hexagonal Ga(IO₃)₃ (gallium iodate) [P6₃, #173], (101̄0) face; r2SCAN meta-GGA; ionization energy 7.82 eV
(130)-oriented orthorhombic La₂Te₂S surface [Cmc2₁, #36]; r2SCAN+rVV10; ionization energy 4.98 eV
(130)-oriented orthorhombic Ca₂CdP₂ surface [Cmc2₁, #36]; r2SCAN+rVV10; ionization energy 3.68 eV
ZrMo2O8 [C2/c], (110) surface; r2SCAN meta-GGA; ionization energy 9.21 eV
(001)-oriented tetragonal Ba₄Sn₃O₁₀ surface [I4/mmm, #139]; r2SCAN meta-GGA; ionization energy 3.92 eV
Sr5Sn2N6 [C2/c], (11-2) surface; r2SCAN meta-GGA; ionization energy 3.29 eV
stephanite (Ag₅SbS₄), (100) face; r2SCAN+rVV10; ionization energy 5.25 eV
CaNbF6 [R-3m], (100) surface; r2SCAN meta-GGA; ionization energy 4.24 eV
orthorhombic NaTeF₅ (sodium pentafluorotellurate(IV)) [Pnma, #62], (011) face; r2SCAN+rVV10; ionization energy 7.75 eV
(110)-oriented tetragonal PtCrSbO₆ surface [P4₂nm, #102]; r2SCAN meta-GGA; ionization energy 6.74 eV
(110)-oriented tetragonal CaSnSe₂ surface [P4/mmm, #123]; r2SCAN+rVV10; ionization energy 3.58 eV
monoclinic Lu₂Hf₂O₇ (lutetium hafnate) [C2/m, #12], (111) face; r2SCAN meta-GGA; ionization energy 6.35 eV